Formula & Symmetry & System & Method & Remark & Result \\
\hline
LaRh$_{3}$Si$_{2}$ & P6/mmm, no. 191 & relaxed using the r2SCAN functional & DFT (r2SCAN) & - & ⟨v$_{F}$⟩ 8.26 ×10⁵ m/s \\
wurtzite GaN & P63mc & Fe on Ga's site next to a vacancy of N, charge +3, spin 5/2, about C3v symmetry, nucleus: Fe with 4 N at 1.90 to 2.33 Å and 3 Ga at 2.71 Å, part of the defect and with the most spin & DD-PBE0 on HSE06 geometries & transition-metal guests' couplings missed their lab check; the orbital term is left out, and may be large & A$_{iso}$(⁵⁷Fe) -3.42 MHz; anisotropic ⁵⁷Fe hyperfine coupling constant b (A∥ = a + 2b) -0.32 MHz \\
gas-phase dissociative attachment (e + RuH$_{2}$(PF$_{3}$)$_{4}$ → PF$_{3}$ + RuH$_{2}$(PF$_{3}$)$_{3}$⁻) & - & - & B2GP-PLYP-D3(BJ)//ωB97X-D3(BJ) & not checked against measurements & thermochemical threshold at 0 K -0.34 eV \\
gaseous AlH2I & - & - & PBE0-D3(BJ) & - & Al-H bond length (central atom to ligand) 1.575 Å; Al-I bond length (central atom to ligand) 2.473 Å; IAO atomic charge at the Al centre 0.65 e; net Bader charge on the Al center 2.20 e \\
gaseous SeMe(SMe)⁺ & - & doublet, cation of: (methanethiolato)(methyl)selenium & ωB97X-D3(BJ) & - & zero-point energy 2.103 eV \\
fragmentation of an adsorbed star-shaped C4 cluster into adsorbed CCC and a carbon adatom on silicon-terminated Mo$_{3}$Si(110) & - & star-C4: three bare carbon atoms around a fourth & RPBE//rev-vdW-DF2 & not checked against measurements; the surface itself rearranges & ΔE$_{r}$ (each adsorbed species calculated separately) -0.41 eV \\
GeCl$_{2}$Br⁻ + Cl dissociation channel of isolated GeCl$_{3}$Br⁻ & - & - & ωB97M-V//ωB97X-D3(BJ) & not checked against measurements & reaction energy for dissociation at 0 K 1.92 eV \\
SiMe2(NMe2)2 adsorbed on bare Ti(0001) & - & coverage 0.84 per nm², reacted: split into SiC4H10N (on Ti), 2 × H (on Ti) and C2H6N (on Ti), 1 Si-N and 2 C-H bonds opened & rev-vdW-DF2 & the same calculation in r2SCAN+rVV10 missed its lab check; the program warned about an electronic state; other products may be lower & reactive adsorption energy relative to the gas-phase molecule (negative = exothermic) -4.45 eV \\
B4 OZn & - & P-on-O substitution, charge -1, atom: Zn with 3 O at 2.00 Å and 1 P at 2.21 Å, 2.2 Å from the defect & HSE06 ΔSCF on r2SCAN geometries & such values missed their lab check, which had only other elements & Zn 2p core-electron binding energy shift (ΔCEBE) relative to the pristine lattice -0.73 eV \\
interstitially incorporated Au in amorphous WN & - & geometry-optimized from the largest cavities, site average & RPBE on r2SCAN geometries & the same calculation in r2SCAN missed its lab check; a learned potential made the glass; the glass settled further at some sites; some hops end in hardly any well; single hops understate the barrier to diffusion & smallest single-jump activation barrier 1.62 eV; solution energy at the easiest hop's saddle against bulk Au 2.94 eV \\
O vacancy near the amorphous Al$_{2}$O$_{3}$/amorphous InGa$_{3}$Zn$_{2}$O$_{8}$ interface & - & d = 6.5 Å from interface 2 into a-InGa$_{3}$Zn$_{2}$O$_{8}$, first shell 1 Ga / 2 In / 1 Zn & hybrid DFT (HSE06) & one site in one model; the glass itself may hold the carrier; a nearby site is lower; a lower state of another sort isn't counted; not converged with the cell's size; a lower structure may be missing; this method missed its lab check; includes rebonding & ΔQ (+2/0) 19.8 amu^½ Å \\
C interstitial at the asymmetric Σ17 (1 $\bar{5}$ 5)/($\bar{7}$ $\bar{1}$ 1) grain boundary in bcc Mo (misorientation 61.9°) & - & position 34 in the MLIP stability order of 64 sites (most stable = 1), coverage of 0.71 solute atoms per nm² & DFT (r2SCAN) & may depend on the cell's size & minimum C-Mo distance 1.96 Å; net Bader charge of the C solute atom -1.58 e; Voronoi cell volume of the C solute 9.6 Å^3 \\
the reaction OH* → H* + O* on Cu(111) & - & - & optB88-vdW//rev-vdW-DF2 & not checked against measurements & ΔE$_{r}$ (each adsorbed species calculated separately) 0.58 eV \\
coincidence interface of Mo(110) with bcc Ta(110) & - & 9:8 lattice match, 19.5° rotation, strains of 1.1% and 1.1% in Ta & r2SCAN+rVV10 & not checked against measurements; an idealized interface; a lower structure may exist; an atom of the conductor has entered the other material & W$_{sep}$ for cleavage within the Mo, interfacial Mo layer left on the interface 6.71 J/m^2 \\
gas-phase dissociative ionization e⁻ + AlCl3(NMe3) → AlCl2(NMe3)⁺ + Cl + 2 e⁻ & - & - & B2GP-PLYP-D3(BJ)//ωB97X-D3(BJ) & not checked against measurements & thermochemical threshold at 0 K 11.12 eV \\
CoCp2 adsorbed on Al/Co-terminated CoAl(110) & - & - & optB88-vdW//rev-vdW-DF2 & the same calculation in rev-vdW-DF2 missed its lab check on binding energies; the program warned about an electronic state & free energy of adsorption with harmonic vibrational contributions at 200 °C and 10 Pa 0.18 eV; free energy of adsorption with harmonic vibrational contributions at 300 °C and 10 Pa 0.48 eV; free energy of adsorption with harmonic vibrational contributions at 400 °C and 10 Pa 0.78 eV \\
aqueous-phase scission of the indium–oxygen bond in In(OH)$_{2}$(H$_{2}$O)-OIn(OH)$_{2}$(H$_{2}$O) (a molecular model for In$_{2}$O$_{3}$) by H$_{2}$SO$_{4}$ & - & 3 extra explicit H2O, [preassociated etchant] = 1 M, via initial coordination of the entering group to the metal & ωB97M-V/SMD//B3LYP-D4 & this method missed its lab check; the metal has fewer neighbors than in many solids, so may react far more easily than its film; the metal may hold too few waters; ωB97M-V's barriers on metals are below measured ones; forms with a further bridge, which can be much lower, were left out & Δ‡G at 25 °C (greatest increase from the reactants or any preceding local minimum) 60.9 kJ mol⁻¹; log10(k$_{Eyring}$/s⁻¹) per bond at 25 °C with 1 mol/L pre-associated etchant 2.1 \\
2H-MoS2 & P63/mmc & interstitial Mn & r2SCAN+rVV10 with HSE06 band edges & a lower state may be missing; a charge may not be stable; such peaks were too low in GaN & emission peak energy for radiative hole capture in charge state +1 1.16 eV \\
a Si dangling bond (backed by two Si and one O) near the interface of HfO2 on Si(001) & - & 0.6 Å into the Si from interface 2, the lower (001) face of Si against HfO2, total charge +1, reaction: Si-H + H on an anion → bare Si + H2 & HISS & one path at one site in one model; the reactants have a lower arrangement; the same calculation in HSE06 missed its lab check & initial-state energy relative to the isolated neutral dangling bond, gas-phase H$_{2}$ and a hole at the Si valence-band maximum -2.17 eV \\
CdTe & F$\bar{4}$3m, no. 216 & under [100] uniaxial tensile stress & DFT (PBEsol) & - & true stress σ at a tensile strain of 30% 10.4 GPa \\
amorphous multicomponent oxide with In, Ga and Zn cations in a mole ratio of 1:1:2 & - & Zn atom (bonded to 4 O; 3.65 Å from the defect) at interstitial H (charge +1; as a hydroxyl; nearest metals Zn at 2.4 Å, Zn at 2.6 Å, Zn at 2.9 Å, In at 2.9 Å and In at 3.4 Å) & DFT (r2SCAN) & such values missed their lab check; a learned potential made the glass & QCC C_Q for Zn-67 17.4 MHz; quadrupolar asymmetry parameter η$_{Q}$ 0.78 \\
the transition state of the gas-phase reaction WF6 + cyclo[NHSiH2NHSiH2] → W(cyclo[NSiH2NHSiH2])F5 + HF & - & singlet path; second reactant: a molecular model of a silazane ring of two Si; surface modeled: silicon nitride & ωB97X-D3(BJ) & - & imaginary-mode wavenumber (magnitude) 225 cm^-1; Σq_Hirshfeld (atoms of reactant 1) -0.09 e \\
oxygen vacancy with incorporated nitrogen near the interface between amorphous HfO$_{2}$ and the amorphous In$_{2}$O$_{3}$ beneath it & - & 2.4 Å into the a-In$_{2}$O$_{3}$ from interface 1 & HISS & one site in one model; a lower structure may be missing; includes a wider rearrangement of the stack; not checked against measurements & ΔE of the passivation reaction with N$_{2}$ molecules as reference, E$_{F}$ = midgap of a-In$_{2}$O$_{3}$ (ΔE < 0 exothermic) 1.36 eV; E$_{reaction}$ (passivation by NH$_{3}$, −3/2 H$_{2}$) at E$_{F}$ = E$_{midgap}$ of a-In$_{2}$O$_{3}$, negative for exothermic 2.58 eV \\
surface reaction MoN(CO)$_{3}$(ads) → MoN(CO)$_{2}$(ads) + CO(ads) on Mo/N-terminated β-Mo$_{2}$N(001) & - & - & optB88-vdW//rev-vdW-DF2 & the same calculation in rev-vdW-DF2 missed its lab check; no saddle, and the path may rise further & maximum energy along the proposed reaction path, relative to the adsorbed reactant 0.47 eV \\